According to r2SCAN, RbScC₂S₅O [P1] has an ε(0) of 10.1.
According to LDA, zinc-blende BeSe [F-43m] (-0.5% biaxial strain in the (001) plane) has an ε(0) of 7.6.
According to PBEsol, MgCd₃S₃Se [P3m1] (biaxially strained by +1.2% in the (0001) plane) (remark: doubtful) has an ε(0) of 9.3.
According to PBEsol, RbO₂Cl [Cmcm] has an ε(0) of 6.6.
According to PBEsol, NaLaSe₂ [R-3m] has an ε(0) of 14.6.
According to r²SCAN+D3(BJ), ZnHfO₃ [R-3] has an ε(0) of 19.0.
At the r²SCAN+D3(BJ) level, Sr3Lu4O9 [R3] shows an ε(0) of 15.7.
At the PBEsol level, NaLiAu₂Pb₂Te₄ [P2] (remark: doubtful) shows an ε(0) of 27.4.
According to PBEsol, zinc-blende GaN [F-43m] (+2.4% biaxial strain in the (110) plane) has an ε(0) of 11.3. Measurements on unstrained GaN (zincblende, F-43m) find a static permittivity of 9.4 (300 K).
According to PBEsol, chalcopyrite BeCN2 [I-42d] has an ε(0) of 7.2.
According to PBEsol, Y₂PbSnO₆ [R-3] has an ε(0) of 19.4.
According to r2SCAN, Li₂SnGeSe₃S [Cm] has an ε(0) of 23.5.
According to r2SCAN, Mg2HfTiO6 [R3] (-0.75% uniaxial strain along [0001]) has an ε(0) of 20.6.
At the SOGGA11 level, ZnHOF [R3m] (initial space group Cm) shows an ε(0) of 7.5.
At the r2SCAN level, BeHgZn₃S₅ [R3m] shows an ε(0) of 10.7.
According to PBEsol, RbBaSrO₆Br [R3m] (fixed RbBaSrO₆I cell) (remark: doubtful) has an ε(0) of 14.4.
According to PBEsol, YLuO₂H₂ [P-4m2] (fixed LaYO₂H₂ cell) has an ε(0) of 25.7.
According to r2SCAN, Ca₃PBr₃ [Pm-3m] (-0.5% uniaxial deformation along [001]) has an ε(0) of 10.1.
At the r2SCAN level, tetragonal LaVO4 [I41/amd] (at 1.5 GPa) shows an ε(0) of 11.6.
According to r2SCAN, FrBrCl [C2/m] (at 4 GPa) has an ε(0) of 8.1.
At the r2SCAN level, KLi₂F₃ [I4/mmm] shows an ε(0) of 7.8.
At the PBEsol level, CdSnZn₂Te₄ [I-4] shows an ε(0) of 15.6.
At the r2SCAN level, Cs₄AuCuAs₂ [C2/m] (+0.75% uniaxial deformation along [100]) (remark: doubtful) shows an ε(0) of 12.3.
According to PBEsol, ThSeF₂ [Pmmn] has an ε(0) of 21.0.
According to PBEsol, Ba₆S₅Te [C2/m] has an ε(0) of 15.8.
At the r2SCAN level, KTlI₂ [R3m] shows an ε(0) of 9.3.
According to PBEsol, SrBiSe₃ [C2/m] has an ε(0) of 33.6.
According to r2SCAN, HfThCl8 [I-4m2] (+1% biaxial strain in the (110) plane) has an ε(0) of 15.4.
At the PBEsol level, Na₂RaSnSe₄ [I-42m] shows an ε(0) of 11.7.
At the PBEsol level, SrGeSeO₆ [P312] shows an ε(0) of 10.4.
According to r2SCAN, 3R beta-CuCNS [R3m] has an ε(0) of 5.3.
At the r²SCAN+D3(BJ)-ATM level, tin monocarbide [P4₂/mnm] (+0.5% uniaxial deformation along [001]) (remark: doubtful) shows an ε(0) of 12.4.